Simulation summary

Q: What does DFT (r2SCAN) give for an O atom (bonded to 3 Ga; to 4 Ga without the defect; 3.37 Å from the defect) at an O vacancy holding one H (charge -1; as H on metal; the missing O was bonded to 2 Ga and 1 Zn; nearest metals Ga at 1.3 Å, Ga at 1.7 Å, Zn at 2.1 Å, Ga at 3.0 Å and Ga at 3.5 Å) in amorphous In-Ga-Zn oxide (In:Ga:Zn = 1:4:1) (remark: such values missed their lab check; a learned potential made the glass; metals trap two of the electrons, and in HSE06 such forms are almost never as stable as charge +1)?
A: The quadrupole coupling C_Q of ¹⁷O is 5.53 MHz and the field-gradient asymmetry η is 0.40.

Task: estimate the optB88-vdW//rev-vdW-DF2 result for the surface reaction AlH(ads) → Al(ads) + H(ads) on Ni(111) (remark: this method puts whole depositions too far uphill).
Answer: reaction energy (each species adsorbed separately) -0.07 eV

Q: What does DFT (r2SCAN) give for an O atom (bonded to 3 In and 1 Ga at 1.90 to 2.52 Å) in amorphous In-Ga mixed oxide with a molar In-to-Ga ratio of 2:1 (pristine structure from quench run 7) (remark: such values missed their lab check; a learned potential made the glass; the sign means little, as η is near 1)?
A: The quadrupole coupling C_Q of ¹⁷O is 3.18 MHz and the field-gradient asymmetry η is 0.94.

Q: What does DFT (r2SCAN) give for a nitrogen substitutional on oxygen neighboring a scandium substitutional on hafnium in monoclinic HfO2 (lowest-energy structure taken separately for each charge) (remark: the pair may not be bound; not checked against measurements)?
A: The lowest principal value of the elastic dipole (positive if it expands the crystal) (charge -2, Fermi level at the valence band top) is 1.2 eV, the middle principal value of the elastic dipole (positive if it expands the crystal) (charge -2, Fermi level at the valence band top) is 3.2 eV and the highest principal value of the elastic dipole (positive if it expands the crystal) (charge -2, Fermi level at the valence band top) is 11.3 eV.

Q: What does harmonic transition-state theory on rev-vdW-DF2 give for the reaction Al(C2H5)2(EtCp)* → Al(C2H5)(EtCp)* + C2H5* on Al-terminated Ni2Al3(10-11) (remark: this method missed its lab check on barriers; an adsorbate's ring lies on the surface, and has nearly left its metal)?
A: The log10 of the forward rate constant in s⁻¹ (200 °C) is 4.5, the log10 of the forward rate constant in s⁻¹ (300 °C) is 5.8, the log10 of the forward rate constant in s⁻¹ (400 °C) is 6.7 and the log10 of the backward rate constant in s⁻¹ (300 °C, per site at unit coverages) is 1.4.

Q: What does hybrid DFT (HSE06) give for three-coordinated Si defect (2 × Si, 1 × O neighbors) near the interface of Si(001) with Al2O3 (0.6 Å into the Si from interface 1, the upper (001) face of Si against Al2O3, total charge 0, reaction: Si-H → bare Si + H on a nearby anion) (remark: one path at one site in one model; the products have a lower arrangement; this method missed its lab check)?
A: The reverse barrier is 0.25 eV and the reaction energy (final less initial state) is 1.72 eV.

Task: estimate the LAK on r²SCAN geometries result for an In atom (bonded to 6 O; to 5 O without the defect; 2.77 Å from the defect) at interstitial H (charge -1; as a hydroxyl; nearest metals Ga at 2.6 Å, Ga at 2.7 Å, In at 2.7 Å, In at 2.8 Å and In at 3.2 Å) in In-Ga-Zn oxide (amorphous, 3:1:1 metal atomic ratio) (remark: such values missed their lab check, which had only other elements; a learned potential made the glass; metals trap two of the electrons, and in HSE06 such forms are almost never as stable as charge +1; the sign means little, as η is near 1).
Answer: quadrupole coupling C_Q of ¹¹⁵In -150 MHz

Task: estimate the rev-vdW-DF2 result for dissociation of adsorbed NiCl2 into NiCl* and Cl* on the Ni/Si-terminated (111) surface of NiSi at a Cl precoverage of 6.9 nm⁻² (supercell area of 1.16 nm²) (remark: this method missed its lab check on clean surfaces' barriers; the layer rearranges into a higher form than its reference, and a lower one may exist; the saddle has no imaginary mode on a rigid slab).
Answer: activation barrier from the adsorbed reactant 0.54 eV and reverse activation barrier from the separately adsorbed products 1.00 eV

Q: What does r²SCAN on HSE06 geometries give for a rhodium substitutional on hafnium in HfO4Zr (space group Pc) (polar orthorhombic phase, Hf and Zr in alternate (001) planes, charge -2, spin 1/2, about C1 symmetry, nucleus: O with 2 Zr at 1.96 to 2.05 Å and 1 Rh at 2.26 Å, 2.26 Å from the atom with the most spin) (remark: in a test radical the isotropic part was over 25% off the all-electron value)?
A: The isotropic ¹⁷O hyperfine coupling a is -69.7 MHz and the axial ¹⁷O hyperfine coupling b (A∥ = a + 2b) is -14.8 MHz.

Task: estimate the HISS result for an iron substitutional on zinc in zinc-blende TeZn (net spin moment: 4 μB for charge 0, 3 μB for charge -1) (remark: such values missed their lab check).
Answer: relaxation energy (charge 0, from the geometry of charge -1) 0.14 eV, Huang Rhys factor (charge 0, from the geometry of charge -1) 8.0, effective phonon energy (charge 0, along the 0/-1 configuration coordinate) 16 meV, relaxation energy (charge -1, from the geometry of charge 0) 0.14 eV, Huang Rhys factor (charge -1, from the geometry of charge 0) 8.1 and effective phonon energy (charge -1, along the 0/-1 configuration coordinate) 16 meV

Q: What does DFT (r2SCAN) give for an In atom (bonded to 6 O; 3.81 Å from the defect) at interstitial H (charge -1; as H on metal; nearest metals Zn at 1.6 Å, In at 2.0 Å, Zn at 2.4 Å, Zn at 2.7 Å and Zn at 3.1 Å) in amorphous In-Zn oxide (In:Zn = 1:1) (remark: such values missed their lab check, which had only other elements; a learned potential made the glass; usually not the lowest form at this charge; includes a lasting rearrangement of the glass)?
A: The quadrupole coupling C_Q of ¹¹⁵In is -79 MHz and the field-gradient asymmetry η is 0.79.

Task: estimate the PBEsol on r²SCAN geometries result for gold diffusion via vacancies in NTa (space group P-62m) (occupying the Ta lattice site, associated with a missing Ta atom) (remark: not checked against measurements; may not be converged with the cell's size).
Answer: solute-vacancy binding energy (positive if they attract) 0.37 eV

Q: What does RPBE on rescaled r²SCAN geometries give for argon diffusing interstitially in AlSc (space group Pm-3m) (remark: not checked against measurements; the whole cell distorts at a saddle, so it may depend much on the cell's size)?
A: The migration barrier for diffusion in three dimensions (without zero-point energy) is 0.49 eV and the migration barrier for diffusion in three dimensions (with zero-point energy from r2SCAN) is 0.49 eV.

Task: estimate the HSE06 ΔSCF on r²SCAN+rVV10 geometries result for a C atom (in CH3; bonded to 3 H, and to Al of the surface) of reacted SiMe3(NHSiMe3) (split into C5H16NSi2 (on Al and N) and CH3 (on Al)) on bare AlN(10-10) (coverage 0.59 per nm²) (remark: its lab check passed, but had no case like this; other products may be lower).
Answer: core-level C 1s binding energy (from the vacuum level of the adsorbate-free surface, calibrated to one measured line) 287.86 eV

Task: estimate the ωB97M-V/SMD//B3LYP-D4 with 12 explicit outer waters result for aqueous-phase [Rh(NH3)5(H2O)]3+ (singlet with an octahedral ligand arrangement).
Answer: total intrinsic atomic orbital charge on the outer waters 0.50 e

Q: What does DFT (r2SCAN) give for an O atom (bonded to 1 In and 2 Ga; 2.58 Å from the defect) at an O vacancy holding one H (charge +1; as H on metal; the missing O was bonded to 1 In and 2 Ga; nearest metals Ga at 1.8 Å, In at 2.3 Å, Ga at 3.0 Å, Ga at 3.6 Å and Ga at 3.7 Å) in amorphous In-Ga mixed oxide with a molar In-to-Ga ratio of 1:5 (remark: not checked against measurements; a learned potential made the glass; includes a lasting rearrangement of the glass; without the cell's charged background, about 0.2 eV higher per unit of positive charge; with the core hole its sign may differ)?
A: The initial-state O 1s binding-energy shift (relative to its element's mean in the defect-free film) is -0.68 eV and the initial-state O 1s binding-energy shift (relative to the same atom without the defect) is -0.59 eV.

Task: estimate the rev-vdW-DF2 result for the reaction HCOOH* → HCOO* + H* on Ru(0001) precovered with 1.3 dmpd per nm² (1.59 nm² cell, dmpd: 2,4-dimethylpentadienyl) (remark: this method missed its lab check on clean surfaces' barriers; any barrier to entering the layer is left out).
Answer: energy of the transition state relative to the gas-phase reactant -0.64 eV

Task: estimate the DFT (r2SCAN) result for an O atom (bonded to 1 In and 2 Ga; 3.24 Å from the defect) at an O vacancy holding one H (charge -1; as H on metal; the missing O was bonded to 2 In, 1 Ga and 1 Zn; nearest metals In at 1.7 Å, Ga at 1.8 Å, Zn at 2.3 Å, In at 2.5 Å and Zn at 3.8 Å) in In-Ga-Zn oxide (amorphous, 4:1:1 metal atomic ratio) (remark: such values missed their lab check; a learned potential made the glass; metals trap two of the electrons, and in HSE06 such forms are almost never as stable as charge +1).
Answer: quadrupole coupling C_Q of ¹⁷O 5.59 MHz and field-gradient asymmetry η 0.49

Q: What does harmonic transition-state theory on rev-vdW-DF2 give for the reaction CH3OH* → CH3* + OH* on Mo(110) precovered with 2.7 CH2CHCH2 per nm² (1.12 nm² cell) (remark: this method missed its lab check on clean surfaces' barriers; only an estimate, as no saddle converged)?
A: The log10 of the forward rate constant in s⁻¹ (200 °C) is 5.8, the log10 of the forward rate constant in s⁻¹ (300 °C) is 7.3, the log10 of the forward rate constant in s⁻¹ (400 °C) is 8.4 and the log10 of the backward rate constant in s⁻¹ (300 °C, per site at unit coverages) is -8.3.

Task: estimate the binary-encounter-Bethe (BEB) theory on G0W0 levels//ωB97X-D3(BJ) result for gaseous BMe(OMe) (name: methoxo(methyl)boron) (remark: not checked against measurements).
Answer: electron energy at the peak of the ionization cross section 76 eV

Task: estimate the hybrid DFT (HSE06) result for Ge on C's site next to interstitial C in C (space group Fd-3m) (charge -1, spin 1/2, about Cs symmetry, nucleus: Ge with 5 C at 1.80 to 2.08 Å, part of the defect, 2.43 Å from the atom with the most spin) (remark: the isotropic part lacks core polarization).
Answer: principal ⁷³Ge hyperfine value (smallest in size) -1.04 MHz, principal ⁷³Ge hyperfine value (middle in size) -1.09 MHz and principal ⁷³Ge hyperfine value (largest in size) -1.55 MHz

Q: What does r²SCAN+rVV10 give for t-ZrO2:Y (P42/nmc) with 12.5% Y on the cation sublattice and 3.12% charge-compensating V_O on the O sublattice (Zr28Y4O62 SQS supercell, one configuration, matched to the polar phase's (001) plane at 0% biaxial strain, own lowest-energy orientation) (remark: the tetragonal cell is distorted, and is tetragonal only on average)?
A: The effective coordination number of Y is 7.5, the mean bond length of Y is 2.332 Å, the effective coordination number of Zr is 6.5, the mean bond length of Zr is 2.152 Å, the effective coordination number of O is 3.4 and the mean bond length of O is 2.169 Å.

Q: What does r²SCAN molecular dynamics give for the recoil ejection of W from the surface of bare W(100) (kick 25° from the outward normal at a random open azimuth to the W atom, which has 9 W-W bonds to the surface and is outermost, 0.80 nm² cell at 0 K, one trajectory after a recoil of 13.4 eV)?
A: The force pulling the W back (at 17.44 fs) is 3.44 eV/Å, the force pulling the W back (at 32.99 fs) is 3.23 eV/Å, the force pulling the W back (at 49.53 fs) is 3.06 eV/Å, the force pulling the W back (at 70 fs) is 2.92 eV/Å, the force pulling the W back (at 94.9 fs) is 2.37 eV/Å and the force pulling the W back (at 121.36 fs) is 2.05 eV/Å.

Q: What does hybrid DFT (HSE06) give for Fe on Al's site in InAl3P4 (space group P-43m) (an ordered alloy, with the pure elements as reservoirs) (remark: a hybrid suits this metal reservoir poorly; not checked against measurements)?
A: The formation energy with Fermi level in mid gap is 1.49 eV, the most stable charge with Fermi level in mid gap is -1 e, the formation energy with Fermi level at valence band top (charge 0) is 1.74 eV and the formation energy with Fermi level at valence band top (charge -1) is 2.69 eV.

Q: What does r²SCAN on HSE06 geometries give for an yttrium substitutional on aluminum neighboring an oxygen vacancy in alpha-Al2O3 (charge -1, spin 1/2, about C1 symmetry, nucleus: O with 4 Al at 1.83 to 1.98 Å, 3.15 Å from the atom with the most spin) (remark: in a test radical the isotropic part was over 25% off the all-electron value)?
A: The isotropic ¹⁷O hyperfine coupling a is -43.4 MHz and the axial ¹⁷O hyperfine coupling b (A∥ = a + 2b) is -3.96 MHz.

Task: estimate the TASK result for interstitial O near the SiO2/Al0.25Ga0.75N interfaces on both polar faces (0.5 Å into the amorphous SiO2 from interface 2, the N face, (000-1), of Al0.25Ga0.75N against SiO2, bonded to 2 Si at charge 0, bonded to 1 Ga + 1 Si at charge -2) (remark: one site in one model; the defect moves or rebonds away from this site; not converged with the cell's size; an unsure charge correction; its depth differs with its charge; the same calculation in HSE06 missed its lab check).
Answer: transition level above valence band of Al0.25Ga0.75N (0/-2) 1.62 eV

Task: estimate the r²SCAN on r²SCAN+rVV10 geometries result for one H2O molecule in amorphous Y2Si2O7 (at one cell's lowest site, centred 2.55 Å from the nearest atom of the undisturbed glass, closest contact H to O 1.66 Å) (remark: not checked against measurements; a learned potential made the glass; for the intact gas, which may also react with the glass).
Answer: solution energy (from the free gas, negative if bound) -0.98 eV

Task: estimate the ωB97M-V//ωB97X-D3(BJ) result for the gas-phase ion-pair formation e⁻ + Ti(NMe2)3(O2CH) → Ti(NMe2)3⁺ + O2CH⁻ + e⁻ (remark: not checked against measurements).
Answer: thermochemical threshold energy at 0 K 7.19 eV

Task: estimate the RPBE on r²SCAN geometries result for Ir on Si's site in RhSi (space group Pnma) (rich limits set by the pure elements or spontaneous vacancies, ignoring other compounds) (remark: not checked against measurements; may not be converged with the cell's size).
Answer: solution energy (Rh-rich, Ir from bulk Ir) 1.89 eV and solution energy (Si-rich, Ir from bulk Ir) 3.47 eV

Task: estimate the r²SCAN+rVV10//rev-vdW-DF2 result for Si2H6(ads) → SiH3SiH2(ads) + H(ads) on MoSi2(112) (tetragonal, Si termination, Br precoverage 6.5 nm⁻²) (supercell area of 1.24 nm²) (remark: the same calculation in rev-vdW-DF2 missed its lab check on clean surfaces' barriers; the surface itself rearranges; the layer rearranges into a higher form than its reference, and a lower one may exist; the layer has a lower arrangement that the search missed).
Answer: reverse activation barrier from the separately adsorbed products 0.99 eV

Task: estimate the RPBE result for a C dangling bond (backed by three Si) near the interface of SiO2 on the polar faces of 4H-SiC (0.8 Å into the 4H-SiC from interface 2, the C face, (000-1), of 4H-SiC against SiO2, total charge 0, reaction: C-H + HCl → C-Cl + H2) (remark: one path at one site in one model; an end point may not be fully relaxed; the reactants have a lower arrangement; the products have a lower arrangement; not checked against measurements).
Answer: reaction energy (final less initial state) 4.29 eV

Task: estimate the HSE06 at r²SCAN's lattice result for an arsenic substitutional on silicon neighboring a carbon self-interstitial in 4H-CSi (4H, q = -1, C1 defect symmetry).
Answer: bond length C-C (at the defect) 1.452 Å